Simulation summary

crystal & symmetry & system & functional & remark & result \\
\hline
the reaction CoCl* → Co* + Cl* on Si-terminated CoSi2(111) precovered with 2.7 Co per nm² & - & 1.12 nm² cell & rev-vdW-DF2 & this method missed its lab check on clean surfaces' barriers; the program warned about an electronic state & activation energy from the adsorbed reactant 0.12 eV; reverse activation barrier from the separately adsorbed products 0.05 eV; difference in gas-referenced transition-state energy between the covered and clean surfaces (covered − clean) -0.21 eV \\
vapor-phase ligand metathesis of NbF5 with SiH(CH3)3 giving NbHF4 and SiF(CH3)3 & - & - & ωB97X-D3(BJ) & - & distance between the newly bonded Nb and H atoms in the first product 1.73 Å; first-product Mayer bond order for the newly created Nb–H bond 0.96; Hirshfeld partial charge on the Nb atom of the first product 1.05 e; newly formed Si–F bond distance in product 2 1.62 Å; BO_Mayer(Si–F) of the new bond in product 2 1.07; Hirshfeld partial charge q(Si) in the second product 0.45 e \\
V_O defect in amorphous In-Zn oxide, In/Zn = 1/3 & - & mean over O sites bonded to 4 Zn & r2SCAN & a learned potential made the glass; not checked against measurements & energy relative to the average O site, charge +2 0.00 eV \\
TiN (titanium(III) nitride) & Fm-3m & freestanding 1.83 nm (111) film, 15 atomic layers, both faces Ti-terminated, 300 K, current along [1-21] & r2SCAN & not checked against measurements; magnetic here, unlike the bulk, perhaps spuriously & ballistic conductance normalised to width 14.2 G₀/nm; Sharvin conductance per unit cross section G_Sh/A 0.601 ×10¹⁵ S/m²; ballistic conductance per unit area relative to bulk 0.469; σ/σ_bulk (same constant τ) 0.265; majority-spin fraction of the ballistic conductance 43 % \\
alpha-quartz silicon(IV) oxide & - & Si-site Al (AlSi) & DD-RSH-CAM & - & nearest-neighbour Al–O distance, charge state -1 1.71 Å; aluminum displacement from the lattice site in the -1 charge state 0.07 Å \\
zinc-blende SiGe & F-43m & vacancy-Sb pair (VGe–SbSi), an ordered alloy, net spin 0 μB at charge -1 and 1 μB at charge -2 & DD-r2SCAN & it has rearranged away from the named sites; the same atoms are lower as another defect; a lower electronic state was found; such values missed their lab check & relaxation energy in charge state -1, from the equilibrium geometry of charge state -2 0.02 eV; relaxation energy in charge state -2, from the equilibrium geometry of charge state -1 0.26 eV \\
H3O⁺-assisted hydrolysis of Si(OH)3–N(CH3)2 (a cluster mimicking SiCN) at the Si–N bond in water & - & 3 further explicit waters, etchant at 1 mol/L, associative path & r2SCAN-D4/SMD//B3LYP-D4 & this method missed its lab check; ωB97M-V's Si-N barriers are far below those from measured etch rates & effective activation Gibbs energy at 25 °C (maximum rise above the lowest preceding minimum, reactants included) 25.5 kJ mol⁻¹; log10(k_Eyring/s⁻¹) per bond at 25 °C with 1 mol/L etchant 8.3 \\
monoclinic HfO2 & P21/c & interstitial H next to interstitial N, net spin 1 μB at charge +3 and 0 μB at charge +2, in a metastable form at charge +2 & HISS & the pair isn't bound at some charges; the host also self-traps holes; such barriers missed their lab check, and real ones can be far lower & hole capture barrier E_b (classical, CCD, initial charge state q = +2) 0.03 eV; ΔE_b for h⁺ capture (Marcus), initial charge state +2 0.02 eV \\
2H-molybdenum(IV) selenide & P6_3/mmc & Ta interstitial (Ta_i) & r2SCAN+rVV10 with HSE06 band edges & a lower state may be missing; spin-orbit coupling matters here, and is left out; less sure for a partly filled d or f shell & (+2/-1) thermodynamic transition level above the valence band edge 1.01 eV; (+2/-1) thermodynamic transition level below the conduction band edge 0.39 eV \\
one Mn atom on free-standing graphene with a six-atom hole (one ring) whose 6 rim atoms each carry one H & - & - & rev-vdW-DF2 on r2SCAN+rVV10 geometries & not checked against measurements; assumes that the spin changes freely & through-sheet diffusion barrier from where the atom lands 1.10 eV \\
Sc3RuC4 & Immm & r2SCAN structure, axes a < b < c & r2SCAN + SOC + Boltzmann transport with a constant relaxation time & the same calculation in r2SCAN missed its lab check on Hall coefficients for a constant mean free path; the lattice has imaginary phonons at 295 K in one or more functionals; the mean Hall coefficient's sign depends on the scattering that is assumed; so anisotropic that a polycrystal's value can lie far from the mean & low-field ordinary Hall constant at 295 K for a field applied along the a direction (positive if hole-like) 3.39 ×10⁻¹⁰ m³/C; ordinary Hall coefficient R_0 at 295 K in a weak field parallel to b (negative for electron-like carriers) 9.09 ×10⁻¹⁰ m³/C; R_H (ordinary, B → 0, B ∥ c, T = 295 K, negative if electron-like) 2.85 ×10⁻¹⁰ m³/C; directionally averaged low-field Hall coefficient R_0 at T = 295 K 5.11 ×10⁻¹⁰ m³/C \\
diamond cubic elemental silicon & Fd-3m & N-Au pair (NSi–AuSi), charge -1, spin 1/2, about Cs symmetry, nucleus: Au with 3 Si at 2.36 to 2.38 Å, part of the defect and with the most spin & DD-PBE0 on HSE06 geometries & transition-metal guests' couplings missed their lab check; the orbital term is left out, and may be large & ¹⁹⁷Au isotropic hyperfine coupling constant -33.0 MHz; dipolar part T of the ¹⁹⁷Au hyperfine coupling (A∥ = a_iso + 2T) 18.9 MHz \\
a-Ga-Zn-O (cation ratio Ga:Zn = 1:1) & - & Ga atom (neighbours O at 1.80, 1.82 and 1.83 Å; nearest metal Ga at 3.06 Å; 1.78 Å from the defect) at an O vacancy (charge +1; the missing O was bonded to 3 Ga; nearest metals Ga at 1.8 Å, Ga at 2.0 Å, Ga at 2.1 Å, Zn at 3.3 Å and Zn at 3.6 Å) & r2SCAN & a learned potential made the glass; this form is never the stable one in HSE06 & local s spin magnetization inside the PAW sphere 0.012 electrons; p-projected spin density integrated over the atomic PAW sphere 0.026 electrons; local d spin magnetization in the PAW sphere 0.013 electrons \\
H in the fcc-Cu Σ9(111)/(-1-15)[1-10] asymmetric tilt GB & - & one solute atom per 1.00 nm² & r2SCAN & not checked against measurements & energy change on moving the solute from an interstitial site in bulk Cu to its most stable site on either fracture surface -0.76 eV \\
aqueous Ga-Sb scission with HF as the etching species (Ga(OH)2(H2O)-SbH2 cluster for GaSb) & - & 3 further explicit waters, etchant at 1 mol/L, an alternative to the lowest path found, direct path with no adduct & LC-ωPBE-D3(BJ)/SMD//B3LYP-D4 & this method missed its lab check; the metal has fewer neighbors than in many solids, so may react far more easily than its film; the metal may hold too few waters; ωB97M-V's barriers on metals are below measured ones & effective activation Gibbs energy at 25 °C (maximum rise above the lowest preceding minimum, reactants included) 109.5 kJ mol⁻¹ \\
Al0.83Sc0.17N:Ga (16.7 cat%), layered hexagonal structure with the layers fixed flat & - & stress-free, one quasi-random Al32Sc8Ga8N48 cell & HSE06 on r2SCAN+rVV10 geometries & this method missed its lab check & calculated band-gap energy (counting any defect levels) 3.56 eV \\